H1 Lu1 O1 Se1 (P2₁/m, no. 11) was studied in GGA-PBEsol, where its lowest zone-center optical phonon frequency (negative if imaginary) equals 69.62 cm⁻¹, its ε∞ (isotropic average) equals 5.846 and its direction-averaged n(0) equals 2.418.
Cu1 In3 La3 Pt2 (P6̄2m, no. 189) was studied in GGA-PBEsol, where its lowest zone-center optical phonon frequency (negative if imaginary) equals 72.08 cm⁻¹.
Sc4RuCu2Ga (R-3m) was studied in GGA-PBEsol, where its lowest zone-center optical phonon frequency (negative if imaginary) equals 88.98 cm⁻¹.
Within PET-OMat-S (machine-learned potential), double perovskite La₂CoPtO₆ is found to have a lowest zone-center optical phonon frequency (negative if imaginary) of 77.31 cm⁻¹.
Ag1 Co1 Cu5 (R3m, no. 160) was studied in EAM (force field), where its lowest zone-center optical phonon frequency (negative if imaginary) equals 32.74 cm⁻¹.
Within rigid-ion Morse (force field), Ca2 O8 Zr3 (C2/m, no. 12) is found to have a lowest zone-center optical phonon frequency (negative if imaginary) of 137.0 cm⁻¹.
Within GGA-PBEsol, Ga1 Ti1 Zn1 (P6₃/mmc, no. 194) is found to have a lowest zone-center optical phonon frequency (negative if imaginary) of 54.10 cm⁻¹.
Within EAM (force field), Ni2AgCu5 (Pmm2) is found to have a lowest zone-center optical phonon frequency (negative if imaginary) of 51.69 cm⁻¹.